First-principles data

WVSeTe3 in P3m1; rev-vdW-DF2; total magnetic moment per atom: 0.1 μB/atom
trigonal MnPbSr₂O₆ in No. 164; DFT-PBE (remark: not the ground state); total magnetic moment per atom: 0.3 μB/atom
monoclinic Al₂Cd₃SiO₈ in No. 8; DFT (LDA); me*: 0.29 m_0
tetragonal Ta₇ZrC₈ in No. 139, +1.2% (001) biaxial strain; DFT-PBEsol; strain energy: 7.769 meV per atom; mean in-plane normal stress in the tension-positive convention: 9.165 GPa